formula; space group; theory; calculated smallest direct gap [eV]
orthorhombic Be₂CsGeAs₃; Ama2, #40; HSE06 hybrid DFT; 0.60